{"formula": "Al3InBr12", "sg": "C2", "xc": "PET-OMat-S+D3(BJ) (machine-learned potential)", "formation energy [eV/atom]": -1.3}
{"formula": "MgP2", "sg": "Pna21", "xc": "DFT-PBEsol", "static k value": 10}
{"formula": "Y2ScRh3", "sg": "P4/mmm", "xc": "PET-MAD-S 1.6 (machine-learned potential)", "G_H [GPa]": 39.79, "Hill Young's modulus E_H [GPa]": 106.6, "elastic stiffness c11 [GPa]": 158.7, "elastic stiffness c12 [GPa]": 76.28, "elastic stiffness c13 [GPa]": 90.80, "elastic stiffness c33 [GPa]": 165.6}
{"formula": "Ti2GaC", "sg": "R-3m", "case": "(11-20)-oriented surface, 4.6 Å film", "xc": "DFT (r2SCAN)", "mean density of states in a window of roughly ±0.2 eV centred on E_F [states/eV per atom]": 0.703}